First-principles data

## niobium disilicide (P6₂22)
r2SCAN results
clamped-ion B under isotropic strain: 185 GPa